Calculated properties

Crystal & Space group & System & Functional & Remark & Result \\
\hline
interstitial Pb in amorphous Si$_{3}$N$_{4}$ & - & E$_{F}$ halfway between the valence and conduction band edges & PBEsol on r2SCAN geometries & not checked against measurements; a learned potential made the glass; no lower charge was tried; the guest binds to a flaw of the glass in some cells & most stable charge state 0.00 e \\
cubic silicon & #227 & Si-site Te impurity at the 30-degree Shockley partial dislocation, Burgers vector 1/6⟨112⟩, line along ⟨110⟩, glide plane (111), core structure: glide set, with its core atoms paired along the line, one defect per 15.4 Å of line & HSE06 on r2SCAN geometries & not checked against measurements & ground-state charge of the core-segregated defect with E$_{F}$ at the middle of the band gap 1 e; stable q (bulk site, E$_{F}$ − E$_{V}$ = E$_{g}$/2) 2 e; Fermi level above the bulk VBM at which the defect at the core changes between charge states +2 and +1 0.44 eV; Fermi level above the bulk VBM at which the defect at the core changes between charge states +1 and 0 0.62 eV; charge transition level ε(+2/+1) in the bulk, relative to the VBM 0.76 eV; charge transition level ε(+1/0) in the bulk, relative to the VBM 1.03 eV \\
an extra Na atom in amorphous ZrSiO4 & - & Fermi level at mid-gap & HSE06 on r2SCAN geometries & not checked against measurements; a learned potential made the glass & most stable charge state 1 e \\
extra K atom in porous organosilicate dielectric (SiCOH) with 2 CH3 : 3 Si & - & E$_{F}$ halfway between the valence and conduction band edges & r2SCAN+rVV10 on r2SCAN geometries & not checked against measurements; the glass is a bond-switching model & most stable charge state 1 e \\